Simulation summary

## cubic BaTiO3 (space group Pm-3m)
GW (G0W0 from PBEsol) results
calculated bandgap energy: 3.12 eV
measured: band gap 3.41 eV (thermal gap from high-temperature equilibrium conductivity (above 600 C), conductivity minimum vs PO2)

## trigonal N3 Nb1 Ta1 Ti1 (space group P3m1), at a pressure of 20 GPa
r2SCAN results
calculated bandgap energy: 0.00 eV

## monoclinic Fe1 Nb1 Te3 (space group P21/m), spin-paired calculation
vdW-DF-cx results
calculated bandgap energy: 0.00 eV

## orthorhombic Mo2 Nb1 O8 V1 (space group Pmmm), at a pressure of 12 GPa
LAK results
remark: doubtful
calculated bandgap energy: 0.00 eV

## trigonal Ir2 Si2 Zn1 (space group P-3m1), (0001) in-plane biaxial strain of +1%
PBE results
calculated bandgap energy: 0.00 eV

## orthorhombic ordered InP0.5Sb0.5 (space group Pmn21)
PBE+D3 results
calculated bandgap energy: 0.00 eV

## hexagonal Pb1 S1 (space group P63/mmc), wurtzite input cell
GW (G0W0 from PBE) results
calculated bandgap energy: 1.95 eV
measured: Pb1 S1 (phase not stated): band gap 0.41 eV (bulk value)

## ScGe2SbTe5 (space group P3m1)
HSE06 results
calculated bandgap energy: 0.64 eV